Task: estimate the r²SCAN+SOC result for SnHgCu2Se3Te (Cm, #8).
Answer: ΔHf -0.29 eV/atom

Task: estimate the PBEsol result for ZrCoBi (F-43m).
Answer: average volume per atom 19.3 Å3/atom

Task: estimate the OFR2 result for the Sc-Mg compound ScMg3 (P6_3/mmc, #194).
Answer: calculated band gap 0.00 eV

Task: estimate the r²SCAN result for CaInGeH (P3m1).
Answer: frequency of the lowest Γ-point optical mode (negative values denote imaginary frequencies) 121.3 cm-1

Task: estimate the LDA result for Heusler SnCo2Mn (under +3.38% shear between [110] and [001]).
Answer: density of states N(E) averaged over approximately EF ± 0.2 eV 0.348 states/eV per atom, ⟨vF⟩ 4.969 10⁵ m/s, degree of spin polarisation around EF 65.76 %, highest spin magnetic moment among all atomic sites 2.991 Bohr magnetons, ΔE vs. the undeformed cell 5.395 meV/atom and shear stress σs 4.115 GPa
Measurements on unstrained SnCo2Mn (L2_1, Fm-3m) find an ordered moment of 3.6 μB (for Mn).

Task: estimate the r²SCAN result for lithium silver aluminum selenide (LiAgAl2Se4) (I-42m, #121).
Answer: calculated minimum direct energy gap 2.133 eV

Task: estimate the TM result for the Sr-Sc-Zn-Ga compound SrScZn2Ga2 (P-3m1, #164).
Answer: density of states N(E) averaged over approximately EF ± 0.2 eV 0.430 states/eV per atom

Q: What does r²SCAN give for InAlSb2 (R3m) (on the lattice of InGaSb2) (remark: without LO-TO splitting)?
A: The top zone-centre optical mode is 321 cm-1.